Simulation summary

| compound | case | functional | remark | Zn 2p3/2 core-level binding energy (CLBE, from the surface's pre-adsorption vacuum level, aligned to one measured peak) [eV] |
|---|---|---|---|---|
| hydroxylated wz-ZnO(0001) (5.6 μ-OH nm⁻²) | surface Zn atom (bonded to 4 O; 1.2 Å below the adsorbate-free surface's top heavy atom; one of 4 alike) beside reacted Si2Cl6 (split into Cl5Si2 (on O) and Cl (on Zn)), surface coverage 0.92 nm⁻² | r²SCAN ΔSCF on r²SCAN+rVV10 geometries | its lab check passed, but had no case like this; the slab has an unscreened polarization field; the slab's own field lowers the top's lines by roughly 0.2 eV against the substrate's; its calibration, in a metal, may not carry over; other products may be lower | 1024.45 |